{"compound": "(101) Pt3Ag2 surface", "space_group": "No. 139", "system": "8.3 Å film", "method": "DFT (LDA)", "work function [eV]": 5.26}
{"compound": "CdZn3S2Te2", "space_group": "Pm", "method": "GAM", "calculated widest gap near the Fermi level [eV]": 0.681, "calculated gap between filled and empty levels [eV]": 0.681}
{"compound": "Ba2AgCuTe2F2", "space_group": "No. 115", "system": "neutral vacant fluorine site (site 2 of 2), 32-atom cell", "method": "DFT (r2SCAN)", "mean outward shift of the defect site's first shell of neighbours [Å]": 0.047, "largest shift of a host atom [Å]": 0.047}
{"compound": "TiS", "space_group": "No. 187", "method": "DFT-PBEsol", "density of states within about 0.4 eV of the Fermi level [states/eV per atom]": 0.317}
{"compound": "Y6Rh5Ga", "space_group": "Immm", "system": "(001) surface, 14.5 Å film", "method": "vdW-DF-C09", "remark": "doubtful: it includes the strain energy of another functional's geometry", "surface energy [J/m2]": 1.62}
{"compound": "ZrMo2ReS8", "space_group": "No. 25", "system": "bismuth on the molybdenum site (site 2 of 2), 1 in 4", "method": "BEEF-vdW", "density of states within about 0.4 eV of the Fermi level [states/eV per atom]": 0.415}
{"compound": "SrAg2BiF8", "space_group": "No. 2", "system": "neutral vacant fluorine site (next to 1 Ag, 1 Bi and 1 Sr), 36-atom cell", "method": "DFT (r2SCAN)", "mean outward shift of the defect site's first shell of neighbours [Å]": 0.139, "largest shift of a host atom [Å]": 0.430}
{"compound": "Pd6AuAg", "space_group": "No. 123", "method": "DFT (r2SCAN)", "lattice constant a [Å]": 3.952, "lattice constant c [Å]": 7.932}